DFT results

[vdW-DF-cx] VRuIrGa (space group F-43m), (110)-oriented surface, thickness t = 4.2 Å: electronic DOS in a window of about ±0.2 eV centered on the Fermi energy = 0.624 states/eV per atom
[OFR2] trigonal BaSi2 (space group P-3m1): electronic DOS in a window of about ±0.2 eV centered on the Fermi energy = 0.299 states/eV per atom, mean Fermi speed = 5.412 10⁵ m/s
[HSE12s] ZrCu2Zn (space group Fm-3m), (110) surface, 6.5 Å film: electronic DOS in a window of about ±0.2 eV centered on the Fermi energy = 0.577 states/eV per atom
[r2SCAN] Pd3In (space group Pmmn): electronic DOS in a window of about ±0.2 eV centered on the Fermi energy = 0.368 states/eV per atom
[TASK] CeRu2P2 (space group I4/mmm), (100)-oriented surface, thickness t = 8.0 Å: electronic DOS in a window of about ±0.2 eV centered on the Fermi energy = 0.880 states/eV per atom
[PBEsol] IrPd3 (space group I4/mmm), (100)-oriented surface, thickness t = 7.8 Å: electronic DOS in a window of about ±0.2 eV centered on the Fermi energy = 1.520 states/eV per atom
[vdW-DF2] Ta7Nb (space group I4/mmm), (100) surface, 11.6 Å film: electronic DOS in a window of about ±0.2 eV centered on the Fermi energy = 1.386 states/eV per atom
[PBEsol] Ca8Mg2In (space group Imm2), (100)-oriented surface, thickness t = 8.2 Å: electronic DOS in a window of about ±0.2 eV centered on the Fermi energy = 1.064 states/eV per atom
[HISS] CeCu2Si2 (space group I4/mmm), (100) surface, 6.0 Å film (remark: doubtful: the average over energy may be far from the value at the Fermi level itself, and can even change the other way): electronic DOS in a window of about ±0.2 eV centered on the Fermi energy = 0.663 states/eV per atom
[r2SCAN] Sc2RuIr, (110)-oriented slab, thickness ~9 Å, Pt replacing the outermost Ir atoms: electronic DOS in a window of about ±0.2 eV centered on the Fermi energy = 0.632 states/eV per atom
[r2SCAN+D3(BJ)] HfZr2STe5 (space group Cm): electronic DOS in a window of about ±0.2 eV centered on the Fermi energy = 0.175 states/eV per atom
[BEEF-vdW] Ir2CuZn (space group P4mm): electronic DOS in a window of about ±0.2 eV centered on the Fermi energy = 0.765 states/eV per atom, mean Fermi speed = 3.534 10⁵ m/s